{"formula": "amorphous InGaZnO4", "case": "O atom (bonded to 3 In and 1 Ga; to 2 In and 1 Ga without the defect; 3.87 Å from the defect) at an O vacancy holding one H (charge -1; as H on metal; the missing O was bonded to 1 In, 1 Ga and 1 Zn; nearest metals Zn at 1.7 Å, In at 1.9 Å, Ga at 2.3 Å, Ga at 2.6 Å and Ga at 3.1 Å)", "xc": "HSE06 on r²SCAN geometries", "remark": "such values missed their lab check; a learned potential made the glass; it may ionize in a larger cell; metals trap two of the electrons, and in HSE06 such forms are almost never as stable as charge +1", "¹⁷O QCC (C_Q) [MHz]": 2.27}
{"formula": "Si dangling bond back-bonded to two Si and one O near the HfSiO4/Si(001) interface", "case": "0.7 Å into the Si from interface 1, the upper (001) face of Si against HfSiO4, total charge 0, reaction: Si-H + H′2 → Si-H′ + HH′", "xc": "HSE06 + transition-state theory with a kT/h prefactor", "remark": "one path at one site in one model; this method missed its lab check", "log₁₀ of the forward reaction rate (s⁻¹) including zero-point energy at 125 °C": -13.0, "log₁₀ of the forward reaction rate (s⁻¹) including zero-point energy at 400 °C": -2.2}
{"formula": "the reaction IrCp(CO)2* → Ir(cyclo[CCHCHCHCH])(CO)2* + H* on Ir(111)", "xc": "optB88-vdW//rev-vdW-DF2", "remark": "the same calculation in rev-vdW-DF2 missed its lab check; an adsorbate's ring lies on the surface, and has nearly left its metal", "activation energy from the adsorbed reactant [eV]": 0.80}
{"formula": "zincite (OZn)", "case": "interstitial Li adjacent to substitutional N on the O site, charge +1, spin 1/2, about Cs symmetry, nucleus: Zn with 3 O at 1.93 to 1.94 Å and 1 N at 2.18 Å, 2.18 Å from the atom with the most spin", "xc": "PBEsol on HSE06 geometries", "⁶⁷Zn quadrupolar coupling constant C_Q [MHz]": 29.3, "Voronoi atomic spin population ρ [electrons]": 0.059}